Computed values

| Crystal | System | Method | Formation energy E_f [eV] |
|---|---|---|---|
| tetragonal Sr₂NiWO₆ | neutral O vacancy, O-rich | r²SCAN | 5.57 |